Calculations on a free-standing (-111) film of 6 cation layers cut from monoclinic (P21/c) HfO2 (with 2 H2O taken up on each face, doped with 1 Al for Hf and 1 interstitial H per 44 Å² cell, dopants in the outermost cation layer) with PBEsol on r²SCAN+rVV10 geometries (remark: not checked against measurements) yield a reaction energy for Al doping that consumes corundum and H2O and yields monoclinic HfO2 of 0.314 eV per Al. With one-shot HSE06 on r²SCAN+rVV10 orbitals and geometries, we obtain for a free-standing (111) film of 6 cation layers cut from monoclinic (P21/c) ZrO2 (bare, doped with 2 Al for Zr and 1 O vacancy per 49 Å² cell, dopants in the second cation layer) (remark: not checked against measurements) a dopant solution energy with corundum Al2O3 and monoclinic ZrO2 as reservoirs of 1.014 eV per Al.